Computed values

fluorinated m-HfO2(-111), F areal density 18.3 × 10¹⁴ cm⁻², ligand transfer F* + CF3COOH → CF3COO* + HF, which hands CF3COO to a top Hf atom (originally bonded to 5 F and 3 O), 1.31 nm² cell by HSE06-D3(BJ)//r2SCAN+rVV10 (remark: not checked against measurements; the starting site has a lower form; the surface is metastable, as it has a lower form) -> adsorption energy before reaction (negative if bound) -1.17 eV
alpha-quartz SiO2 (P3221), phosphorus substitutional on silicon neighboring a magnesium substitutional on silicon (PSi–MgSi), in its lowest form at each charge by HSE06 (remark: the supercell may bias an open shell's anisotropy; its two charges lie on unlike sites or axes; not checked against measurements) -> transition level above the valence band top at a hydrostatic volume change of -1.5% (0/-1) 2.187 eV, transition level above the valence band top at a hydrostatic volume change of +1.5% (0/-1) 2.180 eV, transition level above the valence band top at -2% biaxial strain in the (001) plane (0/-1) 2.208 eV, transition level above the valence band top at +2% biaxial strain in the (001) plane (0/-1) 2.145 eV, transition level above the valence band top at -1% strain under uniaxial stress along [100] in the most favourable orientation (0/-1) 2.185 eV, transition level above the valence band top at +1% strain under uniaxial stress along [100] in the most favourable orientation (0/-1) 2.163 eV
hydroxylated α-Al2O3(0001) with 15.3 bridging OH per nm², reaction O-H* + O-Si(OH)3* → (O)2Si(OH)2* + H2O (condensation; following O-H* + SiCl4 → O-SiCl3* + HCl and then O-SiCl3* + H2O → O-SiCl2(OH)* + HCl and then O-SiCl2(OH)* + H2O → O-SiCl(OH)2* + HCl and then O-SiCl(OH)2* + H2O → O-Si(OH)3* + HCl; the grafted Si is bonded to one O of the surface), 1.37 nm² cell by r2SCAN+rVV10 (remark: not checked against measurements) -> activation barrier 1.39 eV, reverse barrier (from the adsorbed products) 0.66 eV, overall barrier (largest rise from any state to a later one, desorption included) 1.39 eV